Calculated properties

Compound & Case & Theory & Remark & net number of Nb atoms deposited per unit area per cycle at 300 °C [atoms/nm²] & net number of Si atoms deposited per unit area per cycle at 300 °C [atoms/nm²] & net number of Nb atoms deposited per unit area per cycle at 400 °C [atoms/nm²] & net number of Si atoms deposited per unit area per cycle at 400 °C [atoms/nm²] \\
\hline
Nb(CH$_{3}$O)$_{5}$/SiH$_{2}$Cl$_{2}$ thermal ALD of NbSi$_{2}$ (Nb(CH$_{3}$O)$_{5}$ dosed first) on Si-terminated NbSi$_{2}$(10$\bar{1}$2) & doses: 10 Pa for 2 s then 100 Pa for 10 s, with 5 s purges & a mean-field microkinetic model on optB88-vdW//rev-vdW-DF2 (worse than guessing on published processes) & this model missed its lab check; growth from the precursor alone may be false; the model has no sink for the precursor's carbon, so any that stays limits growth; saturation is unsure, as dense layers rebuild the surface; no growth of NbSi2, with solid SiO2 favoured; that may be false, as this functional puts deposition too far uphill & -0.082 & -0.16 & -0.046 & -0.091 \\